Compound	Case	Method	Remark	Magnesium 2p3/2 core-electron binding energy shift (ΔCEBE) from the same level in the substrate [eV]
clean (100) surface of MgO	surface Mg atom (bonded to 5 O, and to N of the adsorbate; 0.3 Å above the adsorbate-free surface's top heavy atom) beside the adsorbed product of the step SiMe3(NMe2) → SiMe3* + NMe2*, at a coverage of 0.71/nm²	HSE06 ΔSCF on r2SCAN+rVV10 geometries	its lab check passed, but had no case like this; the product may have lower forms	0.07